Calculated properties

According to optB88-vdW//rev-vdW-DF2, the reaction Ir(acac)* + H* → Ir* + Hacac* on Ir(211) (Hacac: acetylacetone (enol), acac: acetylacetonate) (remark: the same calculation in rev-vdW-DF2 missed its lab check; a much lower path may exist; DFT didn't follow the whole path) has an activation barrier from the separately adsorbed reactants of 1.14 eV.
According to optB88-vdW//rev-vdW-DF2, the reaction of adsorbed RuF5 with adsorbed SiH3 to form adsorbed RuF4 and SiH3F on Ru(0001) (remark: the same calculation in rev-vdW-DF2 missed its lab check; a lower path, on which other bonds change too, may exist; a reactant or product has no intact minimum; further bonds break past the saddle) has an activation barrier from the separately adsorbed reactants of 0.80 eV.